{"compound": "amorphous SiO2 with 4.1 OH per nm²", "system": "reaction O-[C3H9Si]* + Ru(EtCp)2 → O-Ru(EtCp)* + [C3H9Si]EtCp (Ru(EtCp)2 = bis(ethylcyclopentadienyl)ruthenium) at a full inhibitor layer of hexamethyldisilazane (bound by SiMe3(NHSiMe3) + H* → SiC3H9* + SiC3H11N; 2.8 per nm²), less one molecule per cell,, 1.45 nm² cell, gas at 10 Pa", "method": "transition-state theory on HSE06-D3(BJ)//r²SCAN+rVV10", "remark": "not checked against measurements; a higher saddle may lie on the way; from a constrained structure, not a true saddle; one patch of a glass that a learned potential made; the separated products may be too high; the slab has a lower form; with estimated vibrations", "log10 of the net rate per site in s⁻¹ at 150 °C, ignoring competing reactions": -43.6, "log10 of the net rate per site in s⁻¹ at 250 °C, ignoring competing reactions": -35.9, "log10 of the net rate per site in s⁻¹ at 350 °C, ignoring competing reactions": -30.7}